Ir₂Sm₅ (No. 15), 193Ir Mössbauer spectrum by r²SCAN → quadrupole splitting (Ir) 3.60 mm/s, field gradient Vzz (Ir) 22.0 ×10²¹ V/m², field gradient's asymmetry (Ir) 0.61